Calculated properties

PBEsol predicts that YMn₂Ga₂C (P4/mmm) (-1% [100] uniaxial strain) has a lowest ω_opt(Γ) (< 0 if imaginary) of 138.4 cm-1.